{"formula": "reaction RhCl(CO)2* + Si* → Rh(CO)2* + SiCl* on Si-terminated MnP-type RhSi(011) (axes b < a < c) precovered with 12.6 Si per nm²", "case": "slab cell with a surface area of 1.58 nm²", "xc": "rev-vdW-DF2", "remark": "the search may have missed a lower arrangement of the layer", "Rh-Cl distance in the transition state (breaking bond) [Å]": 2.85, "Cl-Si distance in the transition state (forming bond) [Å]": 2.35, "magnitude of the transition state's imaginary frequency (rigid slab) [cm-1]": 94, "net Bader charge on the adsorbate in the transition state [e]": -0.64, "zero-point correction to the forward barrier [eV]": -0.01}